| Compound | System | Method | Shortest bond length from Sc to the ligand's carboxyl O [Å] | Longest bond length from Sc to the ligand's carboxyl O [Å] | Bond length from Sc to the ligand's alcohol OH [Å] | Bond length from Sc to hydroxide [Å] | Shortest bond length from Sc to water [Å] | Longest bond length from Sc to water [Å] |
|---|---|---|---|---|---|---|---|---|
| aqueous [Sc(C6H5O7)(OH)(H2O)3]⁻ | distorted capped trigonal prismatic, singlet, ligand bound by 1 alcohol OH and 2 carboxyl O, protonated at coordinated alcohol O; ligand, in any protonation state: citrate | B3LYP-D4/C-PCM with no outer waters | 2.144 | 2.150 | 2.231 | 1.968 | 2.252 | 2.354 |